Computed values

Task: estimate the DD-PBE0 on HSE06 geometries result for Re on Si's site in diamond cubic Si in Fd-3m (charge +1, spin 1, about Td symmetry, nucleus: Si with 4 Si at 2.35 to 2.36 Å, 4.54 Å from the atom with the most spin, mean of 12 alike).
Answer: Voronoi spin population of the atom 0.003 electrons